Simulation summary

DD-r²SCANH with spin-orbit coupling predicts that ordered Mg0.5Zn0.5Te0.125S0.875 (space group F-43m) has a minimum direct energy gap less the fundamental gap with the dielectric-dependent hybrid DD-r²SCANH of 0.00 eV. r²SCAN with HSE06 band edges predicts that Pd2Si on BeTe(110) (remark: this method failed a lab check: a barrier's change between two contacts on one III–V crystal; this method failed a lab check: a barrier's change between two nitrides or other such compounds on Si or Ge) has a barrier height Φ_Bn of 1.77 eV and a barrier height Φ_Bp of 0.641 eV. r²SCAN+rVV10 with HSE06 band edges gives the NaCl (100)/MgIn2S4 (100) interface a VBO (NaCl − MgIn2S4) of -0.742 eV and a CBO (NaCl − MgIn2S4) of 3.22 eV. r²SCAN+rVV10 gives P2/c InTaO4(010) on C2/c Ta2O5(111) a work of separation per unit area of 1.12 J/m^2, a shortest interfacial contact distance of 2.09 angstrom and an interface dipole Δ of -0.234 eV.